Simulation summary

Crystal  Space group  Case  Theory  Remark  Result
D022 titanium trialuminide  -  Sc(Al) (site 1 of 2), substitution level 1/27  optB88-vdW  -  density of states within about 0.4 eV of the Fermi level 0.521 states/eV per atom
cubic Nb-Fe-Rh compound Nb₆FeRh  Pm3̄  Nb(Rh)×, 32 atoms per supercell  PBEsol  -  density of states within about 0.4 eV of the Fermi level 0.902 states/eV per atom
orthorhombic Ca-Mg-Rh compound CaMg₂Rh  Cmcm  V(Rh)×, 32 atoms per supercell  optB88-vdW  -  density of states within about 0.4 eV of the Fermi level 0.494 states/eV per atom
tetragonal Ta-Ru compound Ta₃Ru  P4/mmm  -  PBEsol  -  density of states within about 0.4 eV of the Fermi level 0.548 states/eV per atom
VNi5As  P4/mmm  -  r2SCAN  -  density of states within about 0.4 eV of the Fermi level 0.756 states/eV per atom; spin polarisation near the Fermi level 42.87 %; largest spin moment on one atom 1.035 μB
B2 CoGa  Pm3̄m  Zr(Co), substitution level 1/16  PBEsol  -  density of states within about 0.4 eV of the Fermi level 0.596 states/eV per atom; spin polarisation near the Fermi level 10.59 %; net spin moment of the cell 4 μB; largest spin moment on one atom 0.475 μB
tetragonal MgIn₅Se₈ (magnesium indium selenide)  I4̄m2  -  r2SCAN  -  density of states within about 0.4 eV of the Fermi level 0.213 states/eV per atom
tetragonal Ti-Pd-Zn compound TiPd₂Zn₃  P4mm  Li(Zn) (next to 5 Pd, 1 Ti and 8 Zn), substitution level 1/12  HISS  -  density of states within about 0.4 eV of the Fermi level 0.286 states/eV per atom; spin polarisation near the Fermi level 3.08 %; largest spin moment on one atom 1.111 μB
r-Al₂Ti  -  Sb(Ti), substitution level 1/8  PBEsol  -  density of states within about 0.4 eV of the Fermi level 0.529 states/eV per atom
orthorhombic Y-Ag-Al compound YAg₂Al₂  Cmme  Zn(Al) (5-fold site), substitution level 1/12  PBEsol  -  density of states within about 0.4 eV of the Fermi level 0.518 states/eV per atom
orthorhombic Ge₂IrMn₂Sc₃Sn  Amm2  -  TPSS  -  density of states within about 0.4 eV of the Fermi level 0.671 states/eV per atom; spin polarisation near the Fermi level -24.00 %; largest spin moment on one atom 3.275 μB
tetragonal Zr₂AuGe₂ (zirconium gold germanide)  P4/mbm  Sc(Zr), substitution level 1/12  r2SCAN+SOC  -  density of states within about 0.4 eV of the Fermi level 0.375 states/eV per atom
tetragonal Ti-Ta compound TiTa₃  P4/mmm  -  HSE06  -  density of states within about 0.4 eV of the Fermi level 1.231 states/eV per atom
hexagonal HfMoN₂ (hafnium molybdenum nitride)  P6̄m2  -  PBEsol  -  density of states within about 0.4 eV of the Fermi level 0.427 states/eV per atom
trigonal Mg-Zr-Zn-Cu compound Mg₉Zr₃Zn₂Cu₂₂  P31m  far configuration  HISS  -  density of states within about 0.4 eV of the Fermi level 0.321 states/eV per atom
cubic Ac₂VAlO₆ (actinium vanadium aluminum oxide)  Fm3̄m  Cd(Al), substitution level 1/4  r2SCAN+rVV10  doubtful: the run may have ended in a false, metastable or unconverged electronic or spin state  density of states within about 0.4 eV of the Fermi level 0.280 states/eV per atom; spin polarisation near the Fermi level 100 %
tetragonal BaYMn₄P₄ (barium yttrium manganese phosphide)  P4/mmm  -  HSE06  -  density of states within about 0.4 eV of the Fermi level 0.375 states/eV per atom; spin polarisation near the Fermi level -19.37 %; largest spin moment on one atom 3.542 μB
tetragonal Ti-Nb-Mo compound Ti₂Nb₅Mo  I4/mmm  Hf(Nb) (14-fold site), substitution level 1/20  r2SCAN  -  density of states within about 0.4 eV of the Fermi level 1.383 states/eV per atom
monoclinic Sr-Ag-Ga compound SrAg₈Ga₄  C2/m  V(Ga)×, 26 atoms per supercell  rev-vdW-DF2  -  density of states within about 0.4 eV of the Fermi level 0.340 states/eV per atom
hexagonal Ca-Au-Zn compound CaAu₆Zn₆  P6/mmm  Hᵢ×, 39 atoms per supercell  vdW-DF3-opt1  -  density of states within about 0.4 eV of the Fermi level 0.305 states/eV per atom
La2SbTe3  P4/nmm  P substituting for Te (site 1 of 3), 8.33% P  r2SCAN  -  density of states within about 0.4 eV of the Fermi level 0.243 states/eV per atom
hexagonal Ba₃ZrRu₂O₉ (barium zirconium ruthenium oxide)  P6₃/mmc  -  LDA  -  density of states within about 0.4 eV of the Fermi level 0.484 states/eV per atom
tetragonal Ta-Nb-Mo-Mn compound TaNbMoMn  P4mm  -  r2SCAN+rVV10  -  density of states within about 0.4 eV of the Fermi level 0.619 states/eV per atom
Hf3Co3Ga  Cmcm  Sn substituting for Ga, 1 in 6  r2SCAN+SOC  -  density of states within about 0.4 eV of the Fermi level 0.755 states/eV per atom
Ba3ScBi2O9  P-3m1  Sb substituting for Bi, 1 in 4  LDA  -  density of states within about 0.4 eV of the Fermi level 0.120 states/eV per atom
monoclinic Fe-Al compound FeAl₅  P2₁/m  Feᵢ×, 36 atoms per supercell  AM05  -  density of states within about 0.4 eV of the Fermi level 0.433 states/eV per atom
monoclinic Sc₆SnSe₅ (scandium tin selenide)  C2/m  V(Se)× (site 3 of 3), 36 atoms per supercell  BEEF-vdW  -  density of states within about 0.4 eV of the Fermi level 0.582 states/eV per atom
tetragonal Sr-Pd-Ni-Sn compound Sr₂PdNi₃Sn₄  P4̄m2  Snᵢ×, 30 atoms per supercell  HSEsol  -  density of states within about 0.4 eV of the Fermi level 0.401 states/eV per atom
tetragonal Ag₂CuSnS₄ (silver copper tin sulfide)  I4̄  -  PBEsol  -  density of states within about 0.4 eV of the Fermi level 0.522 states/eV per atom; shear modulus (Hill average) 16.86 GPa; Young's modulus (Hill average) 46.90 GPa; elastic constant C11 84.57 GPa; elastic constant C12 67.53 GPa; elastic constant C13 64.52 GPa
orthorhombic Co₂HfSi₄TiZr₂  C222  -  r2SCAN  -  density of states within about 0.4 eV of the Fermi level 0.569 states/eV per atom; spin polarisation near the Fermi level 26.51 %; shear modulus (Hill average) 54.36 GPa; Young's modulus (Hill average) 145.0 GPa; largest spin moment on one atom 1.361 μB; energy of mixing from HfZrCoSi2 and TiZrCoSi2 in the I-4m2 structure 5.929 meV/atom
tetragonal Mn-Fe-Co-Ni compound MnFeCo₂Ni₄  P4/mmm  Pt(Co) (next to 4 Mn and 8 Ni), substitution level 1/8  PBEsol  -  density of states within about 0.4 eV of the Fermi level 1.037 states/eV per atom; spin polarisation near the Fermi level -10.67 %; net spin moment of the cell 42.8 μB; largest spin moment on one atom 2.932 μB
monoclinic AsS₂Sb₂  C2/m  Mn(Sb) (3-fold site), substitution level 1/12  rVV10  doubtful: the average over energy may be far from the value at the Fermi level itself, and can even change the other way  density of states within about 0.4 eV of the Fermi level 0.100 states/eV per atom; spin polarisation near the Fermi level 38.51 %